Computed values

r2SCAN on r2SCAN+rVV10 geometries gives reacted SiMe3Cl (split into C3H9FSi (with F from the slab, with no bond to the surface) and Cl (on Zn)) on fluorinated wurtzite ZnO(0001), with 5.6 bridging F per nm² (coverage 0.92 per nm²) (remark: the slab has an unscreened polarization field; other products may be lower) a vacuum-level shift upon adsorption (vs. the adsorbate-free surface) of -0.76 eV. r2SCAN on r2SCAN+rVV10 geometries predicts that the adsorbed product of the step H2O → OH* + H* (H2O dissociates at a bond to H) on clean InAs(110) slab (coverage 0.64 per nm²) (remark: the product may have lower forms) has a vacuum-level shift upon adsorption (vs. the adsorbate-free surface) of 0.28 eV. r2SCAN on r2SCAN+rVV10 geometries gives intact adsorbed Si2H6 on fluorinated m-HfO$_{2}$(001) with 7.6 bridging F/nm² (coverage 0.95 per nm²) (remark: one of several forms of this termination; the surface is metastable, as it has a lower form) a vacuum-level shift upon adsorption (vs. the adsorbate-free surface) of -0.31 eV. r2SCAN on r2SCAN+rVV10 geometries gives reacted BH3 (turned into CH6B (with CH3 from the slab, on Si)) on α-cristobalite SiO2(101) with 2.4 OSiMe3 and 2.4 OH per nm² (coverage 0.61 per nm²) (remark: one of several forms of this termination; other products may be lower) a vacuum-level shift upon adsorption (vs. the adsorbate-free surface) of -0.05 eV. r2SCAN on r2SCAN+rVV10 geometries predicts that the adsorbed product of the step O-Ta(NMe2)4* + H2O → O-Ta(NMe2)3(OH)* + HNMe2 (earlier: Ta(NMe2)5 binds at O-H and loses NMe2 as HNMe2) on hydroxylated hexagonal La2O3(0001), with 10.0 OH per nm² (coverage 0.83 per nm²) (remark: one of several forms of this termination; the surface is metastable, as it has a lower form; the product may have lower forms) has a vacuum-level shift upon adsorption (vs. the adsorbate-free surface) of 0.67 eV. r2SCAN on r2SCAN+rVV10 geometries predicts that intact adsorbed WF6 on β-Si3N4(0001) with 6.0 OH and 6.0 NH per nm² (coverage 0.67 per nm²) (remark: the surface is metastable, as it has a lower form; a bond of the surface opens) has a vacuum-level shift upon adsorption (vs. the adsorbate-free surface) of 0.49 eV. r2SCAN on r2SCAN+rVV10 geometries gives intact adsorbed AlEt3 on AlN(0001), with NH2 on three in four of the top Al atoms and NH3 on the rest (coverage 1.00 per nm²) (remark: the slab has an unscreened polarization field) a vacuum-level shift upon adsorption (vs. the adsorbate-free surface) of 1.13 eV. r2SCAN on r2SCAN+rVV10 geometries gives intact adsorbed Pt(MeCp)Me3 on ZrO$_{2}$($\bar{1}$11) (monoclinic, hydroxylated, bridging OH at 4.5 nm⁻²) (coverage 0.75 per nm²) a vacuum-level shift upon adsorption (vs. the adsorbate-free surface) of 0.01 eV. r2SCAN on r2SCAN+rVV10 geometries gives intact adsorbed BuOH on hydroxyl-covered anatase TiO$_{2}$(001) with a terminal OH density of 4.7 × 10¹⁴ cm⁻² (coverage 0.78 per nm²) (remark: the real surface's full reconstruction is left out) a vacuum-level shift upon adsorption (vs. the adsorbate-free surface) of -0.63 eV. r2SCAN on r2SCAN+rVV10 geometries predicts that reacted hexafluorobutadiene (split into C4F5 (on Mg and O) and F (on Mg)) on clean MgO(100) slab (coverage 0.71 per nm²) (remark: other products may be lower) has a vacuum-level shift upon adsorption (vs. the adsorbate-free surface) of 0.68 eV. r2SCAN on r2SCAN+rVV10 geometries gives the adsorbed product of the step O-H* + O-Hf(NEtMe)3* → (O)2Hf(NEtMe)2* + HNEtMe (earlier: Hf(NEtMe)4 binds at O-H and loses NEtMe as HNEtMe) on Ta$_{2}$O$_{5}$ (amorphous, 4.7 surface OH per nm²) (coverage 0.79 per nm²) (remark: one small patch, and a learned potential made the glass; the surface is metastable, as it has a lower form; the product may have lower forms) a vacuum-level shift upon adsorption (vs. the adsorbate-free surface) of -0.24 eV. r2SCAN on r2SCAN+rVV10 geometries predicts that intact adsorbed Cl2 on clean In$_{0.5}$Ga$_{0.5}$As(110) slab (coverage 0.69 per nm²) (remark: the alloy is an ordered stand-in; at best metastable, as a reacted form is lower) has a vacuum-level shift upon adsorption (vs. the adsorbate-free surface) of 0.54 eV.